Simulation summary

We ran rVV10 on W4TeSe7 (Cm) (remark: doubtful) and found that its me* is 0.54 mₑ.

When HgTlAs3O6 (R3) is calculated with r2SCAN+rVV10, the me* is 0.91 mₑ.

We ran HSE06 on Ga7P5Sb2 (R3m) and found that its me* is 0.13 mₑ.

We ran PBEsol on Mg2SeTe (P4/nmm, #129) (2 + 2 superlattice) and found that its me* is 0.25 mₑ.

When ZnAgGaTe3 (Cm) is calculated with r2SCAN, the me* is 0.08 mₑ.

When Ge2MgS2Se (Immm, #71) is calculated with LAK (remark: doubtful), the me* is 0.33 mₑ.

When F2N2O6Ti (P-3, #147) is calculated with r2SCAN (remark: doubtful), the me* is 5.30 mₑ.

We ran optB88-vdW+U on BeSe3Te2Zn4 (Imm2, #44) and found that its me* is 0.13 mₑ.

We ran vdW-DF2 on K2CdBr4 (C2/m) and found that its me* is 0.35 mₑ.

When KNaO2Tl2 (Cm, #8) is calculated with HSE06, the me* is 0.41 mₑ.

We ran LDA on HfS4Sn (I-4, #82) (remark: doubtful: it relaxed to a cell whose proportions differ from the given one's by over 8%) and found that its me* is 0.55 mₑ.

We ran MS1 on As2Ga4PSb (Pmm2, #25) and found that its me* is 0.04 mₑ.

We ran r2SCAN+D3(BJ) on AgK2O4Sb (I-4, #82) and found that its me* is 0.41 mₑ.

We ran PBEsol on BaO3Pd (P6_3/mmc, #194) and found that its me* is 0.96 mₑ.

When O4SbSc (Cmmm, #65) is calculated with WC, the me* is 0.32 mₑ.

We ran LDA on CaGeTe2 (P4/mmm, #123) and found that its me* is 0.08 mₑ.

We ran PBEsol on BaLu2Se4 (Fd-3m, #227) and found that its me* is 0.48 mₑ.

When Ag2AlSbTe4 (I-4, #82) is calculated with HSE06, the me* is 0.53 mₑ.

When HfSn3SSe7 (P3m1) is calculated with TASK, the me* is 0.52 mₑ.

When C2In4SSe (I-4, #82) is calculated with HSE12s, the me* is 0.10 mₑ.

We ran r2SCAN+rVV10 on CoC2N2S2 (P-1) (remark: doubtful) and found that its me* is 2.66 mₑ.

We ran HSE06+D3(BJ) on Mo3S8W (P-6m2, #187) and found that its me* is 0.51 mₑ.

We ran TM on Cs2Mg2O7Si2 (P-31m, #162) and found that its me* is 0.38 mₑ.

When BiLi2LuTe4 (P2/m, #10) is calculated with AM05 (remark: doubtful), the me* is 0.23 mₑ.